Computed values

Task: estimate the DFT-r2SCAN result for tetragonal LaSc2GaN4 (I-42m).
Answer: magnetization M 0.0 μB/atom

Task: estimate the DFT-HSE06 result for NaMn11Ge11O33(CO3) (P1) (remark: the magnetic order is undecided).
Answer: magnetization M 0.1 μB/atom

Q: What does DFT-r2SCAN give for trigonal In2Al4O9 (P-3c1)?
A: The magnetization M is 0.0 μB/atom.

Task: estimate the DFT-r2SCAN result for Li2Ca9BiNi4Si8O32 (P1) (remark: the magnetic order is undecided).
Answer: magnetization M 0.1 μB/atom

Q: What does r2SCAN+rVV10 give for Na16Li4H2(CH3)(CN2)8(NH2) (P1)?
A: The magnetization M is 0.0 μB/atom.

Task: estimate the r2SCAN+rVV10 result for Dy3CdO2(BH4)2Br4F (Pm) (remark: 4f moments left out).
Answer: magnetization M 0.0 μB/atom

Task: estimate the DFT-r2SCAN result for monoclinic Ga2Cr11S16 (C2/m) (remark: the magnetic order is undecided).
Answer: magnetization M 0.0 μB/atom

Task: estimate the r2SCAN+rVV10 result for tetragonal ReAl2Si (P4_2nm).
Answer: magnetization M 0.0 μB/atom